DFT results

We ran r²SCAN on vacancy-mediated In diffusion in NNb (P$\bar{6}$m2, No. 187) (substitutional on the N site, paired with V_N) and found that its Bader charge of In (in the lowest state) is -0.62 e, its magnetic moment of In (in the lowest state) is 0 μB, its relaxation volume (in the lowest state) is 19.8 Å³, its shortest In-Nb distance (in the lowest state) is 2.42 Å and its shortest In-N distance (in the lowest state) is 2.93 Å. We ran r2SCAN on r2SCAN+rVV10 geometries on an In atom (bonded to 3 C, and to Co of the surface) of intact adsorbed InMe3 on clean CoSi$_2$(111) surface with Si–Co–Si trilayer termination (θ = 0.91 nm⁻²) (remark: at best metastable, as a reacted form is lower) and found that its Bader charge of In (ground state) is 1.04 e, its Bader charge of In (with the core hole, counting its charge) is 1.29 e and its adsorbate's gain of Bader electrons with the core hole (which overstates the charge transfer) is 0.66. When In on Al's site in Ru2Al3 (I4/mmm) (the lowest of the inequivalent sites) is calculated with r²SCAN, the Bader charge of In is 0.48 e, the magnetic moment of In is 0 μB, the relaxation volume is 6.9 Å³, the shortest In-Ru distance is 2.70 Å and the shortest In-Al distance is 2.82 Å. We ran r2SCAN on r2SCAN+rVV10 geometries on an In atom (in C2H6In; bonded to 2 C, and to 2 O of the surface) of reacted InMe3 (split into C2H6In (on O) and CH3 (on Ge)) on Ge(100)-(2×1), with one OH and one H on each dimer, and every OH on the same side of the row (coverage 0.78 per nm²) (remark: other products may be lower) and found that its Bader charge of In (ground state) is 1.39 e, its Bader charge of In (with the core hole, counting its charge) is 1.79 e and its adsorbate's gain of Bader electrons with the core hole (which overstates the charge transfer) is 0.25. When an In atom (in C2H6In; bonded to 2 C, and to 2 O of the surface) of the adsorbed product of the step O-H* + InMe3 → O-InMe2* + CH4 on La$_2$O$_3$(0001) (hexagonal, hydroxylated, 10.0 OH/nm²) (θ = 0.83 nm⁻²) is calculated with r2SCAN on r2SCAN+rVV10 geometries (remark: one of several forms of this termination; the surface is metastable, as it has a lower form; the product may have lower forms; a little less sure, as it converged slowly), the Bader charge of In (with the core hole, counting its charge) is 1.82 e and the adsorbate's gain of Bader electrons with the core hole (which overstates the charge transfer) is 0.27. When a surface In atom (bonded to 3 P, and to In of the adsorbate; level with the adsorbate-free surface's top heavy atom) beside reacted InMe3 (split into C2H6In (on In and P) and CH3 (on P)) on bare InP (110) substrate (θ = 0.68 nm⁻²) is calculated with r2SCAN on r2SCAN+rVV10 geometries (remark: other products may be lower), the Bader charge of In (ground state) is 0.57 e and the Bader charge of In (with the core hole, counting its charge) is 0.70 e. When an extra In atom in amorphous CaMgSi2O6 (charge +1, mean over cells' lowest sites) is calculated with r²SCAN (remark: a learned potential made the glass), the Bader charge of In is 0.81 e and the net spin moment is 0.0 μB. We ran r2SCAN on r2SCAN+rVV10 geometries on a surface In atom (bonded to 5 O; 1.4 Å below the adsorbate-free surface's top heavy atom) beside the adsorbed product of the step O-InMe2* + O3 → O-InMe(CH2-OOOH)* (earlier: InMe3 binds at O-H and loses Me as CH4) on hydroxylated bixbyite In$_2$O$_3$(111) surface with 3.4 bridging OH groups per nm² (θ = 0.56 nm⁻²) (remark: the product may have lower forms) and found that its Bader charge of In (ground state) is 1.93 e and its Bader charge of In (with the core hole, counting its charge) is 2.34 e.